Calculated properties

When CoGeSi in P63/mmc is calculated with WC, the calculated E_g is 0.00 eV.

When CoPtNi₂Si₄ in Pm (uniaxial [100] strain of +2%, laterally clamped) is calculated with PBEsol (remark: doubtful), the energy relative to the unstrained structure is 4.618 meV per atom.